amorphous InGaZnO4 of low density (5.24 g/cm³), O atom (neighbours Ga at 2.05 Å (which has 5 O), In at 2.16 Å (5 O), In at 2.21 Å (4 O), In at 2.23 Å (5 O); 2.44 Å from the defect) at an O vacancy (charge 0; the missing O was bonded to 2 In and 1 Ga; nearest metals In at 2.4 Å, In at 2.5 Å, Ga at 3.1 Å, Ga at 3.4 Å and In at 3.5 Å) by r²SCAN (remark: such values missed their lab check; a learned potential made the glass) => ¹⁷O quadrupolar coupling constant C_Q 1.10 MHz, asymmetry parameter of the nuclear quadrupole interaction 0.66